Calculated properties

Within DFT (r2SCAN), BaSn<sub>3</sub>Te<sub>4</sub> (space group Cmmm) (constrained to the BaPb<sub>3</sub>Te<sub>4</sub> lattice) is found to have a nearest-neighbor distance averaged over all atoms of 3.281 Å and a ⟨d⟩ from the Sn site to its 6 NNs of 3.302 Å.

Within DFT (r2SCAN), InAl2P2Sb (space group P3m1) (+3.6% biaxial strain in the (0001) plane, other dimensions held) is found to have a nearest-neighbor distance averaged over all atoms of 2.523 Å, a min. In–1NN distance of 2.580 Å and a maximum first-shell bond length around indium of 2.740 Å.

AgRhS<sub>2</sub> (space group P-3m1) (constrained to the NaRhS<sub>2</sub> lattice) was studied in DFT (r2SCAN), where its nearest-neighbor distance averaged over all atoms equals 2.521 Å and its ⟨d⟩ from the Ag site to its 8 NNs equals 2.926 Å.

CdMg<sub>2</sub>O<sub>3</sub> (space group P4<sub>2</sub>/mmc) (constrained to the Mg<sub>2</sub>ZnO<sub>3</sub> lattice) was studied in DFT (r2SCAN), where its nearest-neighbor distance averaged over all atoms equals 1.934 Å and its ⟨d⟩ from the Cd site to its 4 NNs equals 2.090 Å.

Within DFT (r2SCAN), GeLi<sub>2</sub>Se<sub>4</sub>Th (space group P2/m) (constrained to the Li<sub>2</sub>ThSnSe<sub>4</sub> lattice) is found to have a nearest-neighbor distance averaged over all atoms of 2.906 Å and a ⟨d⟩ from the Ge site to its 6 NNs of 2.905 Å.

LaLu<sub>3</sub>O<sub>6</sub> (space group Pmn2<sub>1</sub>) (+2% equibiaxial strain in (100), other strain components zero) was studied in DFT (r2SCAN), where its nearest-neighbor distance averaged over all atoms equals 2.276 Å, its min. O–1NN distance equals 2.173 Å and its maximum first-shell bond length around oxygen equals 3.005 Å.

Au4Si (space group I-42m) (-4.5% uniaxial strain along [110], other dimensions held) was studied in DFT (r2SCAN), where its nearest-neighbor distance averaged over all atoms equals 2.470 Å, its min. Si–1NN distance equals 2.464 Å and its maximum first-shell bond length around silicon equals 2.538 Å.

Pt<sub>5</sub>Y (space group F-43m) (constrained to the YAu<sub>5</sub> lattice) was studied in DFT (r2SCAN), where its nearest-neighbor distance averaged over all atoms equals 2.889 Å and its mean first-shell distance at the Pt site equals 2.946 Å.

molybdenum monocarbide (MoC) (space group Cmcm) (constrained to the MoB lattice) was studied in DFT (r2SCAN), where its nearest-neighbor distance averaged over all atoms equals 2.022 Å and its ⟨d⟩ from the C site to its 2 NNs equals 2.113 Å.

VPd2Pt (space group P4/mmm) (-2.4% biaxial strain in the (100) plane, other dimensions held) was studied in DFT (r2SCAN), where its nearest-neighbor distance averaged over all atoms equals 2.686 Å, its min. V–1NN distance equals 2.686 Å and its maximum first-shell bond length around vanadium equals 2.719 Å.

Within DFT (r2SCAN), LuAlSi (space group I41md) (on the lattice of YAlSi) is found to have a nearest-neighbor distance averaged over all atoms of 2.628 Å and a ⟨d⟩ from the Lu site to its 12 NNs of 3.150 Å.

Within DFT (r2SCAN), LaRhGe (space group P-6m2) (on the lattice of LaNiGe) is found to have a nearest-neighbor distance averaged over all atoms of 2.662 Å and a ⟨d⟩ from the Rh site to its 3 NNs of 2.384 Å.

Within hybrid DFT (HSE06), Cu<sub>4</sub>GeHg<sub>2</sub>S<sub>8</sub>Si (space group Pm) ([100] axis strained by +1%, remaining dimensions unchanged) is found to have a nearest-neighbor distance averaged over all atoms of 2.271 Å, a min. Hg–1NN distance of 2.551 Å and a maximum first-shell bond length around mercury of 2.598 Å.

Within DFT (r2SCAN), NiSi<sub>4</sub>Ti (space group R-3m) ([11-20] axis strained by +1.5%, remaining dimensions unchanged) is found to have a nearest-neighbor distance averaged over all atoms of 2.356 Å, a min. Si–1NN distance of 2.272 Å and a maximum first-shell bond length around silicon of 2.984 Å.

Within hybrid DFT (HSE06), BiCaIO<sub>2</sub> (space group I4mm) (constrained to the PbBiO<sub>2</sub>I lattice) is found to have a nearest-neighbor distance averaged over all atoms of 2.514 Å and a ⟨d⟩ from the Ca site to its 4 NNs of 2.327 Å.

Within DFT (r2SCAN), Cd<sub>2</sub>O<sub>3</sub>Sr (space group Immm) (constrained to the SrZn<sub>2</sub>O<sub>3</sub> lattice) is found to have a nearest-neighbor distance averaged over all atoms of 2.130 Å and a ⟨d⟩ from the Cd site to its 5 NNs of 2.131 Å.

Within hybrid DFT (HSE06), NaSbSe<sub>2</sub> (space group R-3m) (+1.5% equibiaxial strain in (11-20), other strain components zero) is found to have a nearest-neighbor distance averaged over all atoms of 2.936 Å, a min. Na–1NN distance of 3.075 Å and a maximum first-shell bond length around sodium of 3.107 Å.

Within DFT (r2SCAN), CdZr<sub>2</sub> (space group P6<sub>3</sub>/mmc) (constrained to the Zr<sub>2</sub>In lattice) is found to have a nearest-neighbor distance averaged over all atoms of 2.957 Å and a ⟨d⟩ from the Cd site to its 11 NNs of 3.142 Å.

WCu5Al4 (space group P4/mmm) (on the lattice of WRu5Al4) was studied in DFT (r2SCAN), where its nearest-neighbor distance averaged over all atoms equals 2.572 Å and its ⟨d⟩ from the Cu site to its 8 NNs equals 2.606 Å.

Within DFT (r2SCAN), Al<sub>3</sub>AuRu<sub>2</sub> (space group P4/mmm) (constrained to the Ru<sub>2</sub>CuAl<sub>3</sub> lattice) is found to have a nearest-neighbor distance averaged over all atoms of 2.531 Å and a ⟨d⟩ from the Au site to its 14 NNs of 2.810 Å.

Within DFT (r2SCAN), CaAu2Si2 (space group I4/mmm) (on the lattice of CaAu2Ge2) is found to have a nearest-neighbor distance averaged over all atoms of 2.679 Å and a ⟨d⟩ from the Si site to its 5 NNs of 2.576 Å.

Sn3S5Se (space group P3m1) (on the lattice of V3S5Se) was studied in r2SCAN+D3(BJ), where its nearest-neighbor distance averaged over all atoms equals 2.509 Å and its ⟨d⟩ from the Sn site to its 6 NNs equals 2.523 Å.

AlAsGaN (space group P-4m2) (constrained to the GaAlNP lattice) was studied in DFT (r2SCAN), where its nearest-neighbor distance averaged over all atoms equals 2.064 Å and its ⟨d⟩ from the As site to its 4 NNs equals 2.324 Å.

Within DFT (r2SCAN), Mg4GeSe5 (space group I4/m) (+1.5% biaxial strain in the (001) plane, other dimensions held) is found to have a nearest-neighbor distance averaged over all atoms of 2.754 Å, a min. Se–1NN distance of 2.754 Å and a maximum first-shell bond length around selenium of 2.847 Å.